First-principles data

Compound, Symmetry, Method, Remark, InAs–AlAs mixing energy (F-43m endmembers as reference) [meV atom⁻¹]
ordered Al0.75In0.25As, "P-43m, No. 215", PBE0, doubtful: it includes the strain energy of another functional's geometry, 10.69